Computed values

MgSnSe2 in P4/mmm; PBE; density of states within about 0.4 eV of the Fermi energy 0.093 states/eV per atom; Γ-point frequency of the computational cell's topmost phonon branch 114.3 cm⁻¹
WC-type niobium(III) nitride, point defect H_{i}^0, (0001)-oriented, in-plane biaxial strain of -0.8%, supercell size 36 atoms; vdW-DF-C09; density of states within about 0.4 eV of the Fermi energy 0.094 states/eV per atom